Calculated properties

AuAlSn [Pmmn], 2 + 2 superlattice | HSE06 hybrid DFT | computed bandgap 0.00 eV